Simulation summary

Formula	Space group	Case	Theory	Remark	Top optical phonon [cm-1]
PtIr2Cu3	P-6m2	+1.5% biaxial strain in the (0001) plane	HSE	without LO-TO splitting	227
AlCW2	P6_3/mmc, No. 194	(10-10) biaxial strain, ε = -0.75%	HSE	without LO-TO splitting	718
AlCNSi	P3m1, No. 156	(0001) biaxial strain, ε = -1.2%	r²SCAN	without LO-TO splitting	829
AsLaNRu	P4/nmm, No. 129	-	PET-OMat-S (machine-learned potential)	without LO-TO splitting	603